Calculated properties

PBE0-D3(BJ) on r²SCAN+rVV10 geometries run on a-Si:H with 10 at.% H (H12Si108 model), reaction Si-Si + H2 → Si-H + H-Si of one molecule with one Si-Si bond, at one 2.43 Å bond picked for a low product, with the attacked Si bonded to 4 Si, and the leaving Si to 4 Si at angles of 62°, 91° and 119° to the bond (remark: a learned potential made the glass) finished: calculated zone-centre energy gap of the cell prior to the molecule's arrival = 2.23 eV, calculated HOMO–LUMO gap of the reactant-complex cell at Γ = 2.21 eV, calculated Γ-point electronic gap of the cell in the reaction's final state = 2.21 eV